HSE06 ΔSCF on r²SCAN geometries gives a gallium monovacancy in GaAs (gallium monoarsenide) (charge -3, atom: As with 3 Ga at 2.42 Å, 2.2 Å from the defect) (remark: such values missed their lab check; one k-point can split like atoms by about 0.3 eV) an As 3d core-electron binding energy shift (ΔCEBE) relative to the pristine lattice of -1.34 eV.